Formula & Space group & Method & Result \\
\hline
BaSrZnWO6 & F-43m & r²SCAN & density of states effective mass for electrons 4.0 m_e; effective DOS N_c (T = 300 K) 2e+20 cm⁻³; spacing of the two lowest CBs 0.57 eV; effective mass (holes) 0.88 m_e; m_dh* 10 m_e; 300 K effective density of valence-band states N_V 8e+20 cm⁻³ \\
CrInO4F & C2/m & r²SCAN & density of states effective mass for electrons 5.6 m_e; effective DOS N_c (T = 300 K) 3.3e+20 cm⁻³; spacing of the two lowest CBs 0.36 eV; effective mass (holes) 4.1 m_e; m_dh* 4.5 m_e; 300 K effective density of valence-band states N_V 2.4e+20 cm⁻³ \\
MnCdTl2F6 & Fm-3m & r²SCAN+U & density of states effective mass for electrons 0.59 m_e; effective DOS N_c (T = 300 K) 1.1e+19 cm⁻³; energy distance to the next-lowest conduction band with the same spin orientation 0.19 eV; effective mass (holes) 1.7 m_e; m_dh* 3.1 m_e; 300 K effective density of valence-band states N_V 1.4e+20 cm⁻³ \\
BiAgCaBa & F-43m & r²SCAN+rVV10 & density of states effective mass for electrons 0.97 m_e; effective DOS N_c (T = 300 K) 2.4e+19 cm⁻³; spacing of the two lowest CBs 0.82 eV; effective mass (holes) 0.27 m_e; m_dh* 1.4 m_e; 300 K effective density of valence-band states N_V 4.3e+19 cm⁻³ \\